Calculated properties

rev-vdW-DF2//r2SCAN+rVV10 predicts that the reaction O-VOCl2* + H2O → O-VOCl(OH)* + HCl (co-reactant's ligand exchange; following O-H* + VOCl3 → O-VOCl2* + HCl; the grafted V is bonded to one O of the surface) on hydroxylated α-cristobalite SiO2(101) with 4.9 single silanols per nm² (surface cell area 1.63 nm²) (remark: not checked against measurements) has an adsorption energy before reaction (negative if bound) of -0.67 eV, a reaction energy (from the separated reactants to the separated products) of 0.20 eV, a reaction energy (from the separated reactants to the separated products, at the best site found) of 0.04 eV, a reaction energy (from the separated reactants to the adsorbed products, before desorption) of -0.26 eV and a desorption energy of the gaseous product of 0.46 eV. r2SCAN+rVV10//rev-vdW-DF2 predicts that the reaction NH2* → NH* + H* on Al-terminated Al3Ti(110) (remark: not checked against measurements) has a reaction energy (each species adsorbed separately) of -0.12 eV. DD-PBE0 on HSE06 geometries gives the point defect N_i in monoclinic gallium oxide (charge 0, spin 1/2, about C1 symmetry, nucleus: Ga with 1 N at 1.94 Å and 5 O at 1.95 to 2.15 Å, 1.94 Å from the atom with the most spin) (remark: the isotropic part lacks core polarization) an isotropic ⁶⁹Ga hyperfine coupling a of -111 MHz and an axial ⁶⁹Ga hyperfine coupling b (A∥ = a + 2b) of 2.08 MHz. HSE06-D3(BJ)//r2SCAN+rVV10 gives the reaction In* + 3 F* + TMEDA(g) → In vacancy + InF3(TMEDA)(g) (TMEDA = tetramethylethylenediamine) at a top In atom (originally bonded to 6 F) on InF3(01-12) surface (surface unit cell of 1.17 nm²) (remark: not checked against measurements) an overall reaction energy per atom removed of 2.55 eV. LC-ωPBE-D3(BJ)/SMD//B3LYP-D4 gives the formation of NH3 and SiF(NH2)2(NHSiH3) from HF and Si(NH2)3(NHSiH3) in aqueous solution (in pure water, 1 M undissociated molecules, continuum solvation only) (remark: checked against only a few measurements; the continuum hydrates HF too weakly) a Gibbs energy of reaction at 25 °C of -90.7 kJ/mol. DFT-HSE06 predicts that the point defect Ca_C in 3C-silicon carbide (space group F-43m, no. 216) (remark: a less sure level; may be too deep) has a transition level above valence band (+1/0) of 2.09 eV and a transition level below conduction band (+1/0) of 0.13 eV. PBE0-D3(BJ) predicts that gaseous Y(tBu)Cl2 has a dipole moment of 3.23 D, a HOMO energy of -6.22 eV, a calculated HOMO-LUMO gap of 4.23 eV, a zero-point energy of 315.8 kJ/mol, a standard entropy at 298 K of 446 J/(mol K) and a harmonic wavenumber of the strongest infrared band of 2968 cm-1. r2SCAN-D4//PBE0-D3(BJ) predicts that the gas-phase reaction MoCp(allyl)(CO)2 + H2 → MoCpH(CO)2 + propene (remark: not checked against measurements; a ground state's spin is unsure) has a reaction enthalpy at 298 K of 140.0 kJ/mol. DFT-r2SCAN gives Rh on Ta's site in amorphous Ni50Ta50 (mean over sites) (remark: not checked against measurements; a learned potential made the glass; only 2 sites gave a value) a substitution energy (against bulk Rh and bulk Ta) of -0.91 eV. ωB97X-D3(BJ) gives gaseous TiH4⁻ (doublet, anion of: titanium tetrahydride) a Hirshfeld charge on the Ti atom of 0.04 e, a Hirshfeld charge on each H atom of -0.26 e, a Hirshfeld spin population on the Ti atom of 0.99 and a Hirshfeld spin population on each H atom of 0.00. transition-state theory on PBE0-D3(BJ) on r2SCAN+rVV10 geometries predicts that one Ne atom in a-Si:H supercell of composition H12Si108 (hydrogen atomic fraction 10%) (remark: not checked against measurements; a learned potential made the glass; uncertain by an order of magnitude or more; a real film may be far more permeable; in some cells the top is approximate, as no saddle converged) has a log10 of the permeability in mol/(m s Pa) (dilute gas, 25 °C, median over 5 cells) of -51.2, a log10 of the permeability in mol/(m s Pa) (dilute gas, 200 °C, median over 5 cells) of -37.6 and a log10 of the permeability in mol/(m s Pa) (dilute gas, 400 °C, median over 5 cells) of -30.6. DFT-r2SCAN gives a near-interface O vacancy with 2 incorporated H atoms in an amorphous Al2O3/bixbyite In2O3(001) stack (0.0 Å deep in bixbyite-phase In2O3, relative to interface 1) (remark: one site in one model; not checked against measurements) a passivation reaction energy (negative if exothermic) exchanging atoms with H2 molecules (Fermi level at mid-gap of bixbyite In2O3) of -1.40 eV. HSE06-D3(BJ)//r2SCAN+rVV10 gives the reaction [C4H9S]* + HfCp2Me2 → Me* + [C4H9S]Hf(C5H5)2Me (HfCp2Me2 = bis(cyclopentadienyl)dimethylhafnium) at a full inhibitor layer of butanethiol (bound by BuSH + OH* → C4H9S* + H2O; 3.3 per nm²) on amorphous HfO2 with 6.7×10¹⁴ OH/cm² (1.19 nm² surface unit cell) (remark: not checked against measurements; an unconfirmed saddle; one patch of a glass that a learned potential made) a transition-state energy (relative to the separated reactants) of 0.45 eV and an activation barrier (from the adsorbed state) of 1.20 eV. HSE06 on r2SCAN+rVV10 geometries gives a perovskite (SrHfO3)_8 cell with 1 O missing and Mg occupying 1 of the Hf positions (space group P1, fully optimized lattice, most stable atomic arrangement found) (remark: not checked against measurements) a calculated band gap of 4.46 eV. r2SCAN+rVV10//rev-vdW-DF2 gives Al(N(CH3)2)2 adsorbed on Al-terminated γ-TiAl(110) (remark: the same calculation in rev-vdW-DF2 missed its lab check; the slab's lower magnetic state isn't used) a formation energy (against Al(s), CH4(g), NH3(g) and H2(g)) of 1.35 eV. r2SCAN+rVV10//rev-vdW-DF2 gives the reaction C2H5* → C2H4* + H* on Al/Rh-terminated RhAl(110) (remark: not checked against measurements) a reaction energy (each species adsorbed separately) of -0.65 eV.